DFT results

HSE run on V_O–F complex near the a-HfO2/a-SiO2 interface, 5.5 Å from interface 1 on the amorphous HfO2 side (remark: one site in one model) finished: net spin moment of the cell at charge +1 = 0.00 Bohr magnetons, nearest-neighbor distance of the F atom, to Hf, charge state +1 = 2.115 Å, IAO atomic charge of F for the defect in charge state +1 = -0.47 e
r²SCAN run on one excess Ga atom in amorphous Si-rich silicon nitride (SiN) hydrogenated to 13 at.% H, charge state +1, ground-state site in each structural model, averaged over models (remark: the glass is a bond-switching model) finished: total magnetic moment = 0.0 Bohr magnetons
HSE run on nitrogen on oxygen's site with extra hydrogen near the interface of amorphous SiO2 on amorphous InGaZnO4, model 2, 3.5 Å from interface 2 on the amorphous InGaZnO4 side (remark: one site in one model; the passivant doesn't stay bonded at the defect) finished: net spin moment of the cell at charge +1 = 1 Bohr magnetons, largest local magnetic moment by Hirshfeld analysis, on N, charge state +1 = 0.81 Bohr magnetons
HSE run on extra Cu atom at an interstitial site near the amorphous HfO2/amorphous In3GaZn2O8 interface, amorphous In3GaZn2O8 side of interface 2, depth 0.5 Å, bound to 4 O and 1 Zn in the +3 charge state, 2 O and 1 Zn in the +1 state (remark: one site in one model) finished: net spin moment of the cell at charge +3 = 0.00 Bohr magnetons, nearest-neighbor distance of the Cu atom, to O, charge state +3 = 1.754 Å, IAO atomic charge of Cu for the defect in charge state +3 = 1.38 e
HSE run on N-on-O substitutional defect near the amorphous HfO2/amorphous InGaZn4O7 heterointerface, 2.9 Å deep in the a-InGaZn4O7 layer measured from interface 2, bonded to 1 Ga and 3 Zn (remark: one site in one model; its depth differs with its charge) finished: net spin moment of the cell at charge +1 = 0.00 Bohr magnetons, nearest-neighbor distance of the N atom, to O, charge state +1 = 1.463 Å, IAO atomic charge of N for the defect in charge state +1 = -1.10 e
HSE run on extra O atom at an interstitial site near the amorphous HfO2/amorphous InGaZnO4 interface, 0.0 Å into a-HfO2 from interface 1, q = +2: 2 O neighbours, q = -2: 1 Ga + 1 Hf + 1 Zn neighbours (remark: one site in one model; its depth differs with its charge) finished: net spin moment of the cell at charge +2 = 0.00 Bohr magnetons, nearest-neighbor distance of the O atom, to O, charge state +2 = 1.408 Å, IAO atomic charge of O for the defect in charge state +2 = -0.02 e
HSE run on Si2N2O layer on Si(001), Si dangling bond (backed by three Si, a centre of the Pb family) with N in place of the Si near the interface, 0.9 Å from interface 1 on the Si side (remark: one site in one model) finished: net spin moment of the cell at charge +1 = 1 Bohr magnetons, nearest-neighbor distance of the N atom, to Si, charge state +1 = 1.656 Å, IAO atomic charge of N for the defect in charge state +1 = -1.03 e, largest local magnetic moment by Hirshfeld analysis, on Si, charge state +1 = 0.25 Bohr magnetons
HSE run on O vacancy with added 2 H near the interface of SiO2 on the polar faces of 4H-SiC, 3.1 Å deep in amorphous SiO2 measured from interface 1, SiO2 on the (0001) Si face of 4H-SiC (remark: one site in one model) finished: net spin moment of the cell at charge +2 = 0.00 Bohr magnetons
HSE run on interstitial nitrogen near the interface of SiO2 on Si3N4, within amorphous SiO2, 1.7 Å off interface 1, attached to 3 Si in charge state q = +1, to 2 Si in charge state q = -3 (remark: one site in one model; the defect moves or rebonds away from this site; its depth differs with its charge) finished: net spin moment of the cell at charge -2 = 1 Bohr magnetons, nearest-neighbor distance of the N atom, to Si, charge state -2 = 1.705 Å, IAO atomic charge of N for the defect in charge state -2 = -0.80 e, largest local magnetic moment by Hirshfeld analysis, on N, charge state -2 = 0.75 Bohr magnetons
HSE run on O vacancy near the interface of HfO2/SiO2 on the (110) surface of Si, SiO2 side of interface 1 between the upper Si(110) surface and amorphous SiO2, depth 1.9 Å, site coordinated to 2 Si (remark: one site in one model) finished: net spin moment of the cell at charge +1 = 1 Bohr magnetons, closest Si–Si distance across the vacancy at charge +1 = 3.95 Å, largest local magnetic moment by Hirshfeld analysis, on Si, charge state +1 = 0.52 Bohr magnetons
HSE run on interstitial H near the interface of SiO2 on GaN(1-100), 1.3 Å into the GaN from interface 2, bonded to 1 N at charge +1, bonded to 3 Ga at charge -1 (remark: one site in one model) finished: net spin moment of the cell at charge +1 = 0.00 Bohr magnetons, nearest-neighbor distance of the H atom, to N, charge state +1 = 1.004 Å, IAO atomic charge of H for the defect in charge state +1 = 0.27 e
HSE run on Ge dangling bond (Ge_3≡Ge•) with added Cl near the Al2O3/Ge(001) interface, depth 0.3 Å in the Ge, upper (001) face against Al2O3, interface 1 (remark: one site in one model; the passivant also bonds to other atoms) finished: net spin moment of the cell at charge 0 = 0.00 Bohr magnetons, nearest-neighbor distance of the Cl atom, to Ge, charge state 0 = 2.237 Å, IAO atomic charge of Cl for the defect in charge state 0 = -0.16 e
r²SCAN run on an extra Ni atom in silicon-rich hydrogenated amorphous silicon nitride (SiN:H) with 13% H, charge +1, mean over cells' lowest sites (remark: the glass is a bond-switching model) finished: total magnetic moment = 1 Bohr magnetons
HSE run on Sn on Si's site near the interface of SiO2 on Si0.75Ge0.25(001) strained to Si, 1.1 Å into the amorphous SiO2 from interface 1, at a site bonded to 4 O (remark: one site in one model) finished: net spin moment of the cell at charge 0 = 0.00 Bohr magnetons, nearest-neighbor distance of the Sn atom, to O, charge state 0 = 1.956 Å, IAO atomic charge of Sn for the defect in charge state 0 = 1.36 e
HSE run on interface-adjacent As vacancy in the Al2O3/In0.5Ga0.5As(001) heterostructure with a cation-terminated In0.5Ga0.5As surface, interface 1 (Al2O3 on the upper cation-terminated (001) face of In0.5Ga0.5As), 2.0 Å into In0.5Ga0.5As, bonded to 2 Ga + 2 In (remark: one site in one model) finished: net spin moment of the cell at charge +2 = 1 Bohr magnetons, closest In–In distance across the vacancy at charge +2 = 4.46 Å, largest local magnetic moment by Hirshfeld analysis, on In, charge state +2 = 0.44 Bohr magnetons
HSE run on regular Si-Si bond with added 2 H near the interface of SiO2 on relaxed Si0.25Ge0.75(001), z = 0.7 Å into Si0.25Ge0.75, with z = 0 at interface 2 (remark: one site in one model; the passivant doesn't stay bonded at the defect; the defect moves or rebonds away from this site) finished: net spin moment of the cell at charge +1 = 1 Bohr magnetons, largest local magnetic moment by Hirshfeld analysis, on Si, charge state +1 = 0.48 Bohr magnetons